Calculated properties

crystal & space group & experiment & functional & remark & result \\
\hline
rhombohedral Ba$_{2}$PtGa & R3m & - & PBEsol & doubtful & mean magnitude of the group velocity on the Fermi surface 2.582 10⁵ m/s \\
rhombohedral La$_{2}$IrAg & R$\bar{3}$m & - & r²SCAN+SOC & - & mean magnitude of the group velocity on the Fermi surface 3.682 10⁵ m/s \\
tetragonal Sn$_{3}$Te & P4/mmm & - & v2-sregTM & doubtful & mean magnitude of the group velocity on the Fermi surface 8.166 10⁵ m/s \\
CsCl-type YbIr & - & - & PBEsol & - & mean magnitude of the group velocity on the Fermi surface 1.271 10⁵ m/s \\
L12 Pt3Ag & Pm-3m & - & r²SCAN+SOC & doubtful & mean magnitude of the group velocity on the Fermi surface 3.590 10⁵ m/s \\
cubic Fr$_{3}$Bi & Fm$\bar{3}$m & - & r²SCAN+SOC & - & mean magnitude of the group velocity on the Fermi surface 1.681 10⁵ m/s \\
trigonal Nb$_{2}$C & P$\bar{3}$m1 & - & LDA & doubtful & mean magnitude of the group velocity on the Fermi surface 2.721 10⁵ m/s \\
Ta2MoFe & Fm-3m & - & r²SCAN+rVV10 & doubtful & mean magnitude of the group velocity on the Fermi surface 3.941 10⁵ m/s \\
wurtzite MnTe & P63mc & MnTe (NiAs type, P63/mmc): ordered moment = 5 μB (for Mn) & PBEsol & not the ground state & mean magnitude of the group velocity on the Fermi surface 1.326 10⁵ m/s; near-E$_{F}$ spin polarization -72.48 %; max. atomic spin moment m$_{s}$ 4.318 μ_B \\
MgInSnBi & P4mm & - & MGGAC & doubtful & mean magnitude of the group velocity on the Fermi surface 9.054 10⁵ m/s \\
cubic TiVMoCo & F$\bar{4}$3m & - & r2SCAN & doubtful & mean magnitude of the group velocity on the Fermi surface 2.371 10⁵ m/s \\
L10 AuCu & P4/mmm & - & HLE17 & doubtful & mean magnitude of the group velocity on the Fermi surface 11.18 10⁵ m/s \\